According to r2SCAN+rVV10, the band of the Si-O stretch of OH bonded to Si (mixed with the motion of the slab's own bonds; one mode per cell) at the reacting site after the step O-HfCl3* + H2 → O-HfHCl2* + HCl (earlier: HfCl4 binds at O-H and loses Cl as HCl) on low-cristobalite SiO₂(101) (single-silanol coverage: 4.9 nm⁻²) (cell covering 1.6 square nanometres) (remark: not checked against measurements; the product may have lower forms) has an infrared band strength per cell for out-of-plane polarisation of 21 km/mol.
According to one-shot HSE06 on r2SCAN+rVV10 orbitals and geometries, a free-standing (1̄11) slab of monoclinic (P21/c) HfO₂ with 5 cation layers (surface loading of 6 H₂O for every 44 Å² of each face) (remark: not checked against measurements; some molecules are loosely bound and turn easily; sensitive to the arrangement of H; the k-mesh can miss a band edge) has an E_vac − E_CBM averaged over both faces of 0.63 eV.